NbAs in I4_1md, free-standing (100) nanofilm (thickness 0.69 nm), 4 atomic layers, with 2.4 Cl atoms/nm² adsorbed in an ordered layer on the top face by RPBE on rescaled r2SCAN geometries (remark: this method missed its lab check on elements' work functions) → work function (mean of the top and bottom faces) 4.35 eV